Within DFT (PBEsol), the (20$\bar{2}$1)/[1$\bar{2}$10] STGB of close-packed hexagonal Ru (pulled along its normal at 0 K with the lateral lattice held, 44-site bicrystal 2.7 Å across at its narrowest with boundaries 13 Å apart) (remark: not checked against measurements) is found to have an ITS change from bulk (same loading direction, primitive cell) of -24.2 %.